* amorphous mixed oxide of indium, gallium and zinc in the atomic proportions 2:1:3, Zn atom (bonded to 5 O; to 4 O without the defect; 2.19 Å from the defect) at an O vacancy (charge +2; the missing O was bonded to 2 Ga and 1 Zn; nearest metals Ga at 1.4 Å, Zn at 2.2 Å, Ga at 2.5 Å, Zn at 2.7 Å and Zn at 2.8 Å): r²SCAN (remark: not checked against measurements; a learned potential made the glass; includes a lasting rearrangement of the glass; without the cell's charged background, about 0.2 eV higher per unit of positive charge; with the core hole its sign may differ) initial-state Zn 1s binding-energy shift (relative to its element's mean in the defect-free film) -0.06 eV, initial-state Zn 1s binding-energy shift (relative to the same atom without the defect) 0.48 eV
* amorphous Ga-Zn mixed oxide with a molar Ga-to-Zn ratio of 1:5, Zn atom (bonded to 4 O; 2.56 Å from the defect) at an O vacancy holding one H (charge +1; as H on metal; the missing O was bonded to 4 Zn; nearest metals Zn at 1.8 Å, Zn at 1.9 Å, Zn at 2.6 Å, Zn at 2.7 Å and Zn at 3.1 Å): r²SCAN (remark: not checked against measurements; a learned potential made the glass; without the cell's charged background, about 0.2 eV higher per unit of positive charge; with the core hole its sign may differ) initial-state Zn 1s binding-energy shift (relative to its element's mean in the defect-free film) -0.07 eV, initial-state Zn 1s binding-energy shift (relative to the same atom without the defect) 0.21 eV
* amorphous In-Zn oxide (In:Zn = 1:5), Zn atom (bonded to 4 O; 3.45 Å from the defect) at an O vacancy (charge +2; the missing O was bonded to 4 Zn; nearest metals Zn at 2.1 Å, Zn at 2.4 Å, Zn at 2.5 Å, Zn at 3.1 Å and Zn at 3.2 Å): r²SCAN (remark: not checked against measurements; a learned potential made the glass; includes a lasting rearrangement of the glass; without the cell's charged background, about 0.2 eV higher per unit of positive charge; with the core hole its sign may differ) initial-state Zn 1s binding-energy shift (relative to its element's mean in the defect-free film) 0.17 eV, initial-state Zn 1s binding-energy shift (relative to the same atom without the defect) 0.09 eV